Calculated properties

NHCHCHNH adsorbed on the Al/Ni-terminated NiAl(110) surface | rev-vdW-DF2 | d(N_ads–Al_surf), shortest: 1.93 Å | d(N_ads–Ni_surf), shortest: 1.99 Å | d(C_ads–Ni_surf), shortest: 2.03 Å | longest N-H bond length in the adsorbate: 1.03 Å | longest N-C bond length in the adsorbate: 1.44 Å | longest C-H bond length in the adsorbate: 1.10 Å
SiH3(NEt2) adsorbed on amorphous Al2O3 with 7.2 OH per nm², coverage 0.90 per nm², intact | r2SCAN+rVV10 (remark: one small patch, and a learned potential made the glass; the surface is metastable, as it has a lower form) | length of the shortest adsorbate-to-surface N-Al bond: 2.12 Å | maximum adsorption-induced Si–N bond length change: 0.087 Å | maximum adsorption-induced C–N bond length change: 0.053 Å | maximum adsorption-induced Si–H bond length change: -0.010 Å